{"formula": "L21 Co2MnGa", "xc": "DFT-PBE", "remark": "doubtful", "spin polarization near the Fermi level [%]": 57.77}
{"formula": "Ir-Ni compound Ir2Ni", "case": "film, in (0001) orientation,, t_film ≈ 13 Å, surface ∥ parent {111}_cubic, outermost Ir → Ru", "xc": "DFT-PBE", "spin polarization near the Fermi level [%]": 0.98}
{"formula": "cubic Mn3Ga", "sg": "Fm-3m", "case": "(110) surface, thickness t = 4.0 Å", "xc": "DFT-PBEsol", "remark": "not the ground state; doubtful", "spin polarization near the Fermi level [%]": 0.65, "largest atomic spin magnetic moment [μB]": 2.192}
{"formula": "B2 FeRh", "sg": "Pm-3m", "case": "(110) surface, thickness t = 10.5 Å", "xc": "DFT-PBEsol", "spin polarization near the Fermi level [%]": -59.54, "largest atomic spin magnetic moment [μB]": 3.234}
{"formula": "Co-Pt compound CoPt", "case": "film, in (110) orientation,, roughly 11 Å in thickness, outermost Pt sites occupied by Si", "xc": "WC", "remark": "doubtful", "spin polarization near the Fermi level [%]": -55.76}
{"formula": "FeCoO2", "sg": "P4/mmm", "case": "(110) surface, 4.2 Å film", "xc": "DFT-PBEsol", "remark": "not the ground state", "spin polarization near the Fermi level [%]": -80.10, "largest atomic spin magnetic moment [μB]": 3.622}
{"formula": "Co-Fe compound CoFe", "sg": "Cmmm", "case": "(010) surface, thickness t = 8.1 Å", "xc": "DFT-PBE", "spin polarization near the Fermi level [%]": -66.67, "largest atomic spin magnetic moment [μB]": 2.905}
{"formula": "Co-Fe-Al compound Co2FeAl", "sg": "Fm-3m", "xc": "WC", "remark": "doubtful: the average over energy may be far from the value at the Fermi level itself, and can even change the other way", "spin polarization near the Fermi level [%]": -4.94}
{"formula": "MnFeP2Te6", "case": "freestanding sheet", "xc": "DFT-PBE", "remark": "doubtful", "spin polarization near the Fermi level [%]": -17.40}
{"formula": "Fe-Co-Ni compound Fe2Co3Ni3", "sg": "P-4m2", "case": "neutral hydrogen at an interstitial site, supercell of 32 atoms", "xc": "DFT (LDA)", "spin polarization near the Fermi level [%]": -26.99, "total spin magnetic moment of the cell [μB]": 45.06, "largest atomic spin magnetic moment [μB]": 2.567}
{"formula": "Heusler TiCo2Sn", "sg": "Fm-3m", "case": "Ni substituting for Co, 25% Ni", "xc": "PW91", "remark": "doubtful: the average over energy may be far from the value at the Fermi level itself, and can even change the other way", "spin polarization near the Fermi level [%]": -11.91}
{"formula": "Nb", "case": "film, in (110) orientation,, roughly 9 Å in thickness, outermost Nb sites occupied by Ti", "xc": "DFT-PBE", "spin polarization near the Fermi level [%]": 10.58, "largest atomic spin magnetic moment [μB]": 0.697}
{"formula": "VCo2Si (vanadium cobalt silicide)", "sg": "Fm-3m", "case": "(110) surface, thickness t = 4.0 Å", "xc": "DFT-PBE", "remark": "doubtful", "spin polarization near the Fermi level [%]": -13.06}
{"formula": "Ni-Fe compound Ni3Fe", "case": "film, in (111) orientation,, approximately 8 Å thick", "xc": "AM05", "remark": "doubtful", "spin polarization near the Fermi level [%]": -66.37}
{"formula": "B2 HfCo", "sg": "Pm-3m", "case": "(110) surface, 11.2 Å film", "xc": "PW91", "remark": "doubtful", "spin polarization near the Fermi level [%]": 13.82}
{"formula": "Mn-Pt compound MnPt3", "case": "film, in (111) orientation,, roughly 9 Å in thickness, outermost Mn sites occupied by Ta", "xc": "DFT-PBEsol", "spin polarization near the Fermi level [%]": 30.85, "largest atomic spin magnetic moment [μB]": 3.771}